We ran r2SCAN+rVV10 shifted to the HSE06 gap on monoclinic Tl3Sc2PuSe6 (C2/m) and found that its calculated absorption threshold measured from the band-gap energy is 0.30 eV, its photon energy at which the direct absorption coefficient reaches 10 μm⁻¹ is 2.67 eV, its coefficient of direct absorption for 589 nm light is 2.1 per μm and its ideal PCE at 0.5 μm absorber thickness (direct transitions only) is 22.0 %.